With LAK on r²SCAN geometries, we obtain for an O atom (bonded to 2 Ga and 1 Zn; 3.11 Å from the defect) at interstitial H (charge -1; as H on metal; nearest metals Zn at 1.7 Å, In at 1.8 Å, In at 2.8 Å, Ga at 3.3 Å and Zn at 3.5 Å) in a-InGaZnO$_{4}$ (cooling rate 3 K/ps) (remark: such values missed their lab check; a learned potential made the glass; usually not the lowest form at this charge) a ¹⁷O C_Q of 4.37 MHz.